Simulation summary

Zr2WC3 in P63/mmc, hexagonal by r2SCAN -> theoretical bandgap 0.0 eV
Pd5Sn in Cmmm by r2SCAN -> net magnetization 0.0 μ_B/atom